α-cristobalite SiO2(101) with 4.9 single silanols per nm², O atom (in C2H6GaO3; bonded to O and C) of the adsorbed product of the step O-GaMe2* + O3 → O-GaMe(CH2-OOOH)* (earlier: GaMe3 binds at O-H and loses Me as CH4), coverage 0.61 per nm²
functional: HSE06 ΔSCF on r²SCAN+rVV10 geometries
remark: its lab check passed, but had no case like this; the product may have lower forms
O 1s core-level binding energy (CLBE, from the surface's pre-adsorption vacuum level, aligned to one measured peak): 539.27 eV
O 1s CLS relative to the substrate component: 1.32 eV